Ir(C2H4)2(acac) adsorbed on Ir(100), acac: acetylacetonate by detailed balance with unit sticking on optB88-vdW//rev-vdW-DF2 (remark: the same calculation in rev-vdW-DF2 missed its lab check on binding energies) => common logarithm of the desorption rate coefficient k_des in s⁻¹ at 200 °C -17.1, common logarithm of the desorption rate coefficient k_des in s⁻¹ at 300 °C -10.6, common logarithm of the desorption rate coefficient k_des in s⁻¹ at 400 °C -6.1
amorphous indium gallium zinc oxide with an atomic ratio of In:Ga:Zn = 2:3:1, O atom (bonded to 2 In and 1 Ga; 3.58 Å from the defect) at interstitial H (charge +1; as a hydroxyl; nearest metals Zn at 2.3 Å, Zn at 2.4 Å, Ga at 2.4 Å, Ga at 2.5 Å and In at 3.0 Å) by LAK on r2SCAN geometries (remark: such values missed their lab check; a learned potential made the glass) => ¹⁷O quadrupolar coupling constant C_Q 5.03 MHz